| formula | space group | theory | result |
|---|---|---|---|
| La4Rh3Ga | Pmm2 | r2SCAN meta-GGA | average net Bader charge per La atom 1.27 e; average net Bader charge per Rh atom -1.42 e; average net Bader charge per Ga atom -0.83 e |
| Ba2CaMnFe2F14 | C2/c | r²SCAN+U | average net Bader charge per Ba atom 1.77 e; average net Bader charge per Ca atom 1.70 e; average net Bader charge per Mn atom 1.68 e; average net Bader charge per Fe atom 2.12 e; average net Bader charge per F atom -0.80 e |
| Rb2NaLuI6 | Fm-3m | r²SCAN+rVV10 | average net Bader charge per Rb atom 0.89 e; average net Bader charge per Na atom 0.86 e; average net Bader charge per Lu atom 1.93 e; average net Bader charge per I atom -0.76 e |
| MnZn4Po5 | I-4 | r²SCAN+rVV10 | average net Bader charge per Mn atom 0.87 e; average net Bader charge per Zn atom 0.48 e; average net Bader charge per Po atom -0.56 e |
| C8H4Cl2CuN2S4 | C2/m | r²SCAN+rVV10 | average net Bader charge per Cu atom 1.01 e; average net Bader charge per C atom 0.12 e; average net Bader charge per N atom -1.29 e; average net Bader charge per H atom 0.17 e; average net Bader charge per S atom 0.31 e; average net Bader charge per Cl atom -0.64 e |
| MgNiAu6 | P4/mmm | r2SCAN meta-GGA | average net Bader charge per Mg atom 1.65 e; average net Bader charge per Ni atom 0.35 e; average net Bader charge per Au atom -0.33 e |
| C8H12MnN10O2 | Cc | r²SCAN+rVV10 | average net Bader charge per Mn atom 1.56 e; average net Bader charge per C atom 0.76 e; average net Bader charge per O atom -1.27 e; average net Bader charge per N atom -0.66 e; average net Bader charge per H atom 0.12 e |
| La3Bi7 | Cmmm | r²SCAN+rVV10 | average net Bader charge per La atom 1.43 e; average net Bader charge per Bi atom -0.61 e |